LAK on r2SCAN geometries predicts that heavily phosphorus-doped 3C-SiC (F-43m, doping concentration 1.8×10²¹ cm⁻³, 3.7% Si-site substitution) (periodic array of neutral dopants, at the undoped r2SCAN lattice, no spin-orbit coupling) (remark: the same calculation in HSE06 missed its lab check) has a calculated ΔEg on doping (host-like band edges) of -0.066 eV.
TASK on r2SCAN geometries predicts that cubic SiC (3C, F-43m) doped with 4.5×10²⁰ cm⁻³ N (0.926% of the C sites) (periodic array of neutral dopants, at the undoped r2SCAN lattice, no spin-orbit coupling) (remark: the same calculation in HSE06 missed its lab check) has a calculated ΔEg on doping (host-like band edges) of -0.017 eV.
r2SCAN gives 4H-SiC (P63mc) with B on 0.781% of the Si sites (3.8×10²⁰ cm⁻³) (periodic array of neutral dopants, site beside 4 C (hexagonal), at the undoped r2SCAN lattice, site symmetry 3m, no spin-orbit coupling) (remark: the same calculation in HSE06 missed its lab check; another form is close in energy, and other methods may prefer it) a calculated ΔEg on doping (host-like band edges) of -0.054 eV.
TASK on r2SCAN+rVV10 geometries gives 2H-MoTe2 (P63/mmc) with Nb on 12.5% of the Mo sites (1.6×10²¹ cm⁻³) (bulk layered crystal, periodic array of neutral dopants, at the undoped r2SCAN+rVV10 lattice, no spin-orbit coupling) (remark: the same calculation in HSE06 missed its lab check) a calculated ΔEg on doping (host-like band edges) of -0.072 eV.
TASK on r2SCAN+rVV10 geometries gives substitutionally doped 2H-MoS₂ (P63/mmc, V on Mo, site fraction 12.5%, N_V = 2.3×10²¹ cm⁻³) (bulk layered crystal, periodic array of neutral dopants, at the undoped r2SCAN+rVV10 lattice, no spin-orbit coupling) (remark: the same calculation in HSE06 missed its lab check; the band edge that is followed isn't the host's outermost in this method) a calculated ΔEg on doping (host-like band edges) of -0.172 eV.
r2SCAN predicts that Si₃Ge (P-4m2) with a substitutional Ga concentration of 2.5×10²⁰/cm³ (2.08% of Ge lattice sites) (ordered alloy, periodic array of neutral dopants, at the undoped r2SCAN lattice, no spin-orbit coupling) (remark: the same calculation in HSE06 missed its lab check) has a calculated ΔEg on doping (host-like band edges) of -0.033 eV.
TASK on r2SCAN+rVV10 geometries gives substitutionally doped 2H-WS₂ (P63/mmc, V on W, site fraction 12.5%, N_V = 2.3×10²¹ cm⁻³) (bulk layered crystal, periodic array of neutral dopants, at the undoped r2SCAN+rVV10 lattice, no spin-orbit coupling) (remark: the same calculation in HSE06 missed its lab check) a calculated ΔEg on doping (host-like band edges) of -0.177 eV.
LAK on r2SCAN geometries predicts that cubic SiC (3C, F-43m) doped with 4.5×10²⁰ cm⁻³ Te (0.926% of the C sites) (periodic array of neutral dopants, at the undoped r2SCAN lattice, no spin-orbit coupling) (remark: the same calculation in HSE06 missed its lab check) has a calculated ΔEg on doping (host-like band edges) of -0.132 eV.
LAK on r2SCAN+rVV10 geometries predicts that W-site-doped 2H-WSe₂ (P63/mmc) with an atomic ratio Ta/(W + Ta) of 3.12% (5.0×10²⁰ cm⁻³) (bulk layered crystal, periodic array of neutral dopants, at the undoped r2SCAN+rVV10 lattice, no spin-orbit coupling) (remark: the same calculation in HSE06 missed its lab check) has a calculated ΔEg on doping (host-like band edges) of -0.035 eV.
LAK on r2SCAN geometries gives Si₃Ge (P-4m2) with a substitutional C concentration of 2.5×10²⁰/cm³ (0.694% of Si lattice sites) (ordered alloy, periodic array of neutral dopants, site beside 4 Si, at the undoped r2SCAN lattice, site symmetry -42m, no spin-orbit coupling) (remark: the same calculation in HSE06 missed its lab check; another form is close in energy, and other methods may prefer it) a calculated ΔEg on doping (host-like band edges) of -0.009 eV.
TASK on r2SCAN+rVV10 geometries predicts that substitutionally doped 2H-MoS₂ (P63/mmc, Nb on Mo, site fraction 12.5%, N_Nb = 2.3×10²¹ cm⁻³) (bulk layered crystal, periodic array of neutral dopants, at the undoped r2SCAN+rVV10 lattice, no spin-orbit coupling) (remark: the same calculation in HSE06 missed its lab check; the band edge that is followed isn't the host's outermost in this method) has a calculated ΔEg on doping (host-like band edges) of -0.162 eV.
r2SCAN predicts that the R3m phase of InGaZnO₄ with aluminum impurities occupying 6.25% of the zinc lattice sites (7.7×10²⁰ per cm³) (crystal with Ga and Zn in separate layers, periodic array of neutral dopants, at the undoped r2SCAN lattice, no spin-orbit coupling) (remark: the same calculation in HSE06 missed its lab check) has a calculated ΔEg on doping (host-like band edges) of 0.031 eV.
TASK on r2SCAN geometries predicts that cubic In₂O₃ (Ia-3) doped with 1.9×10²¹ cm⁻³ Ti (6.25% of the In sites) (periodic array of neutral dopants, site beside 6 O, at the undoped r2SCAN lattice, site symmetry 2, no spin-orbit coupling) (remark: the same calculation in HSE06 missed its lab check; another form is close in energy, and other methods may prefer it; dopant states pin the Fermi level, so the carrier count is an estimate) has a calculated ΔEg on doping (host-like band edges) of 0.095 eV.
HSE06 on r2SCAN geometries predicts that In-doped SiGe (F-43m, 6.25% of Ge sites substituted, 1.5×10²¹ cm⁻³) (ordered alloy, periodic array of neutral dopants, at the undoped r2SCAN lattice, no spin-orbit coupling) (remark: this method missed its lab check) has a calculated ΔEg on doping (host-like band edges) of -0.170 eV.
LAK on r2SCAN geometries predicts that SiC (polytype 4H, P63mc) with 7.6×10²⁰ cm⁻³ of As impurities at 1.56% occupancy of the Si sublattice (periodic array of neutral dopants, site beside 4 C (quasi-cubic), at the undoped r2SCAN lattice, site symmetry 3m, no spin-orbit coupling) (remark: the same calculation in HSE06 missed its lab check; another form is close in energy, and other methods may prefer it) has a calculated ΔEg on doping (host-like band edges) of -0.044 eV.
LAK on r2SCAN geometries predicts that InGaZnO4 (R3m) with Si on 6.25% of the Ga sites (7.7×10²⁰ cm⁻³) (crystal with Ga and Zn in separate layers, periodic array of neutral dopants, at the undoped r2SCAN lattice, no spin-orbit coupling) (remark: the same calculation in HSE06 missed its lab check) has a calculated ΔEg on doping (host-like band edges) of 0.003 eV.
LAK on r2SCAN geometries gives crystalline germanium (Fd-3m) with 3.4×10²⁰ cm⁻³ of phosphorus impurities occupying 0.781% of the lattice sites (periodic array of neutral dopants, at the undoped r2SCAN lattice, no spin-orbit coupling, conduction band edge taken at L) (remark: the same calculation in HSE06 missed its lab check) a calculated ΔEg on doping (host-like band edges) of -0.029 eV.
r2SCAN gives β-Ga₂O₃:F (C2/m, [F] = 6.3×10²⁰ cm⁻³, on 1.11% of O sites) (periodic array of neutral dopants, site beside 3 Ga (1 of them tetrahedral), at the undoped r2SCAN lattice, site symmetry m, no spin-orbit coupling) (remark: the same calculation in HSE06 missed its lab check; another form is close in energy, and other methods may prefer it) a calculated ΔEg on doping (host-like band edges) of -0.041 eV.
r2SCAN gives In2O3 (Ia-3) with Al on 6.25% of the In sites (1.9×10²¹ cm⁻³) (periodic array of neutral dopants, site beside 6 O, at the undoped r2SCAN lattice, site symmetry -3, no spin-orbit coupling) (remark: the same calculation in HSE06 missed its lab check; another form is close in energy, and other methods may prefer it; other states lie between the host-like edges) a calculated ΔEg on doping (host-like band edges) of 0.014 eV.
HSE06 on r2SCAN geometries gives bulk InAs (F-43m) in which 3.12% of the arsenic sites are occupied by bismuth (impurity density 5.6×10²⁰ cm⁻³) (periodic array of neutral dopants, at the undoped r2SCAN+rVV10 lattice, no spin-orbit coupling) (remark: this method missed its lab check) a calculated ΔEg on doping (host-like band edges) of -0.046 eV.
LAK on r2SCAN geometries gives P63mc ZnO containing 1.2×10²¹ cm⁻³ of Sc_Zn substitutional defects (2.78% of Zn sites) (periodic array of neutral dopants, at the undoped r2SCAN lattice, no spin-orbit coupling) (remark: the same calculation in HSE06 missed its lab check) a calculated ΔEg on doping (host-like band edges) of 0.051 eV.
LAK on r2SCAN geometries predicts that Si-doped InAs (F-43m, 6.25% of In sites substituted, 1.1×10²¹ cm⁻³) (periodic array of neutral dopants, at the undoped r2SCAN+rVV10 lattice, no spin-orbit coupling) (remark: the same calculation in HSE06 missed its lab check) has a calculated ΔEg on doping (host-like band edges) of -0.123 eV.
LAK on r2SCAN geometries gives bulk InP (F-43m) in which 1.56% of the indium sites are occupied by silicon (impurity density 3.1×10²⁰ cm⁻³) (periodic array of neutral dopants, at the undoped r2SCAN+rVV10 lattice, no spin-orbit coupling) (remark: the same calculation in HSE06 missed its lab check) a calculated ΔEg on doping (host-like band edges) of -0.069 eV.
HSE06 on r2SCAN geometries predicts that crystalline silicon (Fd-3m) with 7.7×10²⁰ cm⁻³ of antimony impurities occupying 1.56% of the lattice sites (periodic array of neutral dopants, at the undoped r2SCAN lattice, no spin-orbit coupling) (remark: this method missed its lab check) has a calculated ΔEg on doping (host-like band edges) of -0.037 eV.
HSE06 on r2SCAN geometries gives Ge (Fd-3m) with Pb on 1.56% of the Ge sites (6.8×10²⁰ cm⁻³) (periodic array of neutral dopants, at the undoped r2SCAN lattice, no spin-orbit coupling, conduction band edge taken at L) (remark: this method missed its lab check; other states lie between the host-like edges; the band edge that is followed isn't the host's outermost in this method) a calculated ΔEg on doping (host-like band edges) of -0.037 eV.
TASK on r2SCAN geometries gives 4H-SiC (P63mc) with Sn on 1.56% of the C sites (7.6×10²⁰ cm⁻³) (periodic array of neutral dopants, site beside 4 Si (hexagonal), at the undoped r2SCAN lattice, site symmetry 3m, no spin-orbit coupling) (remark: the same calculation in HSE06 missed its lab check; another form is close in energy, and other methods may prefer it; other states lie between the host-like edges) a calculated ΔEg on doping (host-like band edges) of 0.100 eV.
r2SCAN predicts that Hf-substituted β-Ga₂O₃ (C2/m, Hf on Ga sites, Hf/(Hf+Ga) = 8.33 at.%, 3.2×10²¹ cm⁻³) (periodic array of neutral dopants, site beside 6 O, at the undoped r2SCAN lattice, no spin-orbit coupling) (remark: the same calculation in HSE06 missed its lab check) has a calculated ΔEg on doping (host-like band edges) of 0.233 eV.
HSE06 on r2SCAN geometries predicts that Si3Ge (P-4m2) with Bi on 2.08% of the Si sites (7.5×10²⁰ cm⁻³) (ordered alloy, periodic array of neutral dopants, site beside 2 Si and 2 Ge, at the undoped r2SCAN lattice, site symmetry mm2, no spin-orbit coupling) (remark: this method missed its lab check; another form is close in energy, and other methods may prefer it) has a calculated ΔEg on doping (host-like band edges) of -0.029 eV.
LAK on r2SCAN geometries gives Si₃Ge (P-4m2) with a substitutional Sn concentration of 3.8×10²⁰/cm³ (3.12% of Ge lattice sites) (ordered alloy, periodic array of neutral dopants, at the undoped r2SCAN lattice, no spin-orbit coupling) (remark: the same calculation in HSE06 missed its lab check) a calculated ΔEg on doping (host-like band edges) of -0.022 eV.
LAK on r2SCAN geometries gives bulk SiGe (F-43m) in which 1.56% of the germanium sites are occupied by bismuth (impurity density 3.7×10²⁰ cm⁻³) (ordered alloy, periodic array of neutral dopants, at the undoped r2SCAN lattice, no spin-orbit coupling) (remark: the same calculation in HSE06 missed its lab check) a calculated ΔEg on doping (host-like band edges) of -0.036 eV.
TASK on r2SCAN geometries predicts that the R3m phase of InGaZnO₄ with germanium impurities occupying 6.25% of the zinc lattice sites (7.7×10²⁰ per cm³) (crystal with Ga and Zn in separate layers, periodic array of neutral dopants, at the undoped r2SCAN lattice, no spin-orbit coupling) (remark: the same calculation in HSE06 missed its lab check) has a calculated ΔEg on doping (host-like band edges) of -0.087 eV.
TASK on r2SCAN geometries predicts that Cl-substituted β-Ga₂O₃ (C2/m, Cl on O sites, Cl/(Cl+O) = 2.78 at.%, 1.6×10²¹ cm⁻³) (periodic array of neutral dopants, site beside 3 Ga (1 of them tetrahedral), at the undoped r2SCAN lattice, site symmetry m, no spin-orbit coupling) (remark: the same calculation in HSE06 missed its lab check) has a calculated ΔEg on doping (host-like band edges) of -0.051 eV.